[LDA] CuGa5Se8 (P-42m), under uniaxial strain of -3.6% in the [110] direction: calculated E_g (direct) = 0.382 eV